Simulation summary

According to DFT (r2SCAN), Te on Cu sites at the Σ9 (221)[1-10] STGB in fcc Cu (GB coverage: 1 Te/(0.39 nm²), loading: tension along the GB normal, T: 0 K, lateral lattice: fixed, bicrystal: 80 sites, min. width: 5.1 Å, GB spacing: 12 Å) (remark: not checked against measurements; less sure, as a step didn't converge; the boundary with Te gave way in part first, so it may depend much on the loading steps) has an ideal tensile strength change vs. pristine GB of -32.1 %.